Zn$_{3}$Be$_{4}$O$_{7}$ in #4 by DFT (r2SCAN) => V/N 8.7 A^3/atom
(310)-oriented Hf$_{4}$ZrN$_{4}$ surface in #87 by DFT (r2SCAN) => work function 2.80 eV
(101)-oriented Gd$_{2}$CuO$_{4}$ surface in #139 by r²SCAN+U+rVV10 => surface energy per unit area 1.43 J m-2
Sc$_{3}$ZrCo$_{2}$Ga$_{2}$ in #224 by DFT (r2SCAN) => V/N 17.5 A^3/atom
Sr$_{3}$LaAlNb$_{4}$SiO$_{14}$ in #4 by DFT (r2SCAN) => compression modulus 125 GPa
CsCuF$_{4}$ in #36 by r²SCAN+rVV10 => V/N 19.1 A^3/atom
(0001)-oriented Zr$_{2}$NS surface in #194 by PET-MAD, on structures that it relaxed and DFT didn't (remark: on (0001)) => MLIP activation barrier E$_{a}$ for H$_{2}$ dissociation from the gas phase at MLIP-optimized geometries 0.00 eV
Pb2RuIrO7 in Imma by DFT (r2SCAN) => heat of formation -1.14 eV atom⁻¹